compound	space group	system	method	calculated bandgap [eV]
Sr3Al2As3P	C2, #5	+2.4% strain applied along the [100] axis	r2SCANh	2.0